Within HSE, Pd3Sb2(010) surface (space group Ibam, #72) (slab thickness = 10.9 Å) (remark: doubtful: it includes the strain energy of another functional's geometry) is found to have an E_surf of 0.63 J/m^2.